initially clean ZrN(100) with 7.2 nm⁻² of N replaced, each by 3 F, reaction N(surface) + 3/2 F2(g) → 3 F(surface) + 1/2 N2(g), 0.84 nm² cell; rev-vdW-DF2//r2SCAN+rVV10 (remark: not checked against measurements; a rebuilt layer, which a real surface needn't reach); mean reaction energy between zero coverage and this coverage: -10.80 eV
(11-20) face of 4H-SiC, initially bare, after uptake of 22.4 F per square nanometre, reaction HF(g) → F(surface) + 1/2 H2(g), 1.07 nm² cell; rev-vdW-DF2//r2SCAN+rVV10 (remark: r2SCAN+rVV10 missed its lab check on metals; a rebuilt layer, which a real surface needn't reach); mean reaction energy between zero coverage and this coverage: -1.27 eV